Computed values

P3121 GeO2(10-10) on Cmcm Ta3N5(001), fit 2 was studied in r2SCAN+rVV10 with HSE06 band edges, where its hole barrier from GeO2 into Ta3N5 equals -2.49 eV and its electron barrier from Ta3N5 into GeO2 equals 0.710 eV. a film of rock-salt MgO(100) on tetragonal AlGaAs2(100) [zincblende (110)] was studied in r2SCAN+rVV10 with HSE06 band edges, where its hole barrier from MgO into AlGaAs2 equals -3.15 eV and its electron barrier from AlGaAs2 into MgO equals 1.79 eV. Within r2SCAN+rVV10 with HSE06 band edges, a film of rock-salt LiF(100) on tetragonal MgSiAs2(001) is found to have a hole barrier from LiF into MgSiAs2 of -5.16 eV and an electron barrier from MgSiAs2 into LiF of 4.93 eV. Within r2SCAN+rVV10 with HSE06 band edges, a film of orthorhombic SiS2(100) on cubic CdTe(111)B is found to have a hole barrier from SiS2 into CdTe of -2.17 eV and an electron barrier from CdTe into SiS2 of 0.411 eV. Within r2SCAN+rVV10 with HSE06 band edges, a film of cubic CaSe(100) on cubic CuI(110), lattice match 2 is found to have a hole barrier from CaSe into CuI of -0.770 eV and an electron barrier from CuI into CaSe of -0.479 eV. a film of tetragonal ScPO4(100) on hexagonal WSe2(0001) was studied in r2SCAN+rVV10 with HSE06 band edges, where its hole barrier from ScPO4 into WSe2 equals -3.88 eV and its electron barrier from WSe2 into ScPO4 equals 1.42 eV. a film of perovskite GdScO3(001) on orthorhombic LaScO3(001), lattice match 2 was studied in r2SCAN+rVV10 with HSE06 band edges (remark: 4f levels left out), where its hole barrier from GdScO3 into LaScO3 equals 0.227 eV and its electron barrier from LaScO3 into GdScO3 equals 0.671 eV. Within r2SCAN+rVV10 with HSE06 band edges, a film of tetragonal LaOF(101) on hexagonal WS2(0001) is found to have a hole barrier from LaOF into WS2 of -1.10 eV and an electron barrier from WS2 into LaOF of 3.79 eV. Within r2SCAN+rVV10 with HSE06 band edges, I-42d AgAlS2(101) on I-4 ZnIn2Se4(100) is found to have a hole barrier from AgAlS2 into ZnIn2Se4 of 0.0742 eV and an electron barrier from ZnIn2Se4 into AgAlS2 of 1.45 eV. a film of rhombohedral KYS2(10-14) on rhombohedral KHoS2(10-14) was studied in r2SCAN+rVV10 with HSE06 band edges (remark: 4f levels left out), where its hole barrier from KYS2 into KHoS2 equals -0.128 eV and its electron barrier from KHoS2 into KYS2 equals -0.0561 eV. a film of cubic AgBr(100) on monoclinic V2Se9(110) was studied in r2SCAN+rVV10 with HSE06 band edges, where its hole barrier from AgBr into V2Se9 equals -0.0261 eV and its electron barrier from V2Se9 into AgBr equals 0.384 eV. a film of tetragonal MgF2(110) on rhombohedral In6WO12(12-3-1) was studied in r2SCAN+rVV10 with HSE06 band edges, where its hole barrier from MgF2 into In6WO12 equals -2.93 eV and its electron barrier from In6WO12 into MgF2 equals 2.98 eV. Within r2SCAN+rVV10 with HSE06 band edges, a film of cubic SrF2(111) on SnSe(100) [Pnma] is found to have a hole barrier from SrF2 into SnSe of -4.94 eV and an electron barrier from SnSe into SrF2 of 3.15 eV. Within r2SCAN+rVV10 with HSE06 band edges, a film of trigonal ZrS2(0001) on rhombohedral B6As(0001) is found to have a hole barrier from ZrS2 into B6As of 1.73 eV and an electron barrier from B6As into ZrS2 of 0.0118 eV. a film of zinc-blende BeTe(110) on cubic GaP(110) was studied in r2SCAN+rVV10 with HSE06 band edges, where its hole barrier from BeTe into GaP equals 0.341 eV and its electron barrier from GaP into BeTe equals 0.512 eV. a film of cubic KMgF3(100) on tetragonal SrS2(112), lattice match 3 was studied in r2SCAN+rVV10 with HSE06 band edges, where its hole barrier from KMgF3 into SrS2 equals -5.69 eV and its electron barrier from SrS2 into KMgF3 equals 1.73 eV. a film of trigonal MgBr2(0001) on tetragonal Ga2Te5(121), lattice match 2 was studied in r2SCAN+rVV10 with HSE06 band edges, where its hole barrier from MgBr2 into Ga2Te5 equals -2.23 eV and its electron barrier from Ga2Te5 into MgBr2 equals 1.73 eV. a film of cubic HfO2(110) on β-SiB3(010) was studied in r2SCAN+rVV10 with HSE06 band edges, where its hole barrier from HfO2 into SiB3 equals -2.93 eV and its electron barrier from SiB3 into HfO2 equals 0.316 eV. a film of cubic CdF2(111) on cubic AlP(111)B, lattice match 3 was studied in r2SCAN+rVV10 with HSE06 band edges, where its hole barrier from CdF2 into AlP equals -4.29 eV and its electron barrier from AlP into CdF2 equals -1.33 eV. Within r2SCAN+rVV10 with HSE06 band edges, a film of cubic BaS(100) on rhombohedral CuInO2(01-12) is found to have a hole barrier from BaS into CuInO2 of -0.370 eV and an electron barrier from CuInO2 into BaS of 1.01 eV. P63mc ZnO(10-10) on Pna21 CdP2(010), fit 4 was studied in r2SCAN+rVV10 with HSE06 band edges, where its hole barrier from ZnO into CdP2 equals -2.46 eV and its electron barrier from CdP2 into ZnO equals -2.06 eV. Within r2SCAN+rVV10 with HSE06 band edges, a film of hexagonal CdS(10-10) on tetragonal Ba2HfS4(001), lattice match 2 is found to have a hole barrier from CdS into Ba2HfS4 of -0.610 eV and an electron barrier from Ba2HfS4 into CdS of -0.0416 eV. Within r2SCAN+rVV10 with HSE06 band edges, I41/amd ZrSiO4(110) on P42/mnm TiO2(100), fit 2 is found to have a hole barrier from ZrSiO4 into TiO2 of -0.695 eV and an electron barrier from TiO2 into ZrSiO4 of 2.42 eV. P42/mnm TiO2(101) on R-3m MgB9N(0001) was studied in r2SCAN+rVV10 with HSE06 band edges, where its hole barrier from TiO2 into MgB9N equals -1.75 eV and its electron barrier from MgB9N into TiO2 equals -0.734 eV. a film of rhombohedral CdCl2(0001) on tetragonal Ga2Te5(121), lattice match 2 was studied in r2SCAN+rVV10 with HSE06 band edges, where its hole barrier from CdCl2 into Ga2Te5 equals -3.11 eV and its electron barrier from Ga2Te5 into CdCl2 equals 0.256 eV. Within r2SCAN+rVV10 with HSE06 band edges, a film of tetragonal AgAlS2(101) on orthorhombic BaTiO3(010) is found to have a hole barrier from AgAlS2 into BaTiO3 of 2.55 eV and an electron barrier from BaTiO3 into AgAlS2 of 2.23 eV. F-43m ZnS(110) on I-42d CaGeN2(110), fit 2 was studied in r2SCAN+rVV10 with HSE06 band edges, where its hole barrier from ZnS into CaGeN2 equals 0.370 eV and its electron barrier from CaGeN2 into ZnS equals -0.235 eV. a film of tetragonal BaTiO3(110) on 2H-AgAlO2(10-10) was studied in r2SCAN+rVV10 with HSE06 band edges, where its hole barrier from BaTiO3 into AgAlO2 equals -1.56 eV and its electron barrier from AgAlO2 into BaTiO3 equals -1.15 eV. Within r2SCAN+rVV10 with HSE06 band edges, a film of hexagonal Si3N4(11-20) on chalcopyrite CuBS2(101) is found to have a hole barrier from Si3N4 into CuBS2 of -1.61 eV and an electron barrier from CuBS2 into Si3N4 of 1.44 eV. a film of tetragonal ZrO2(100) on cubic BeSe(110) was studied in r2SCAN+rVV10 with HSE06 band edges, where its hole barrier from ZrO2 into BeSe equals -3.13 eV and its electron barrier from BeSe into ZrO2 equals -0.769 eV. Within r2SCAN+rVV10 with HSE06 band edges, a film of cubic PbSe(100) on trigonal TiS2(0001) is found to have a hole barrier from PbSe into TiS2 of 0.404 eV and an electron barrier from TiS2 into PbSe of 0.100 eV. P42/mnm MgF2(101) on I4/mmm KAgO(110) was studied in r2SCAN+rVV10 with HSE06 band edges, where its hole barrier from MgF2 into KAgO equals -3.83 eV and its electron barrier from KAgO into MgF2 equals 2.84 eV.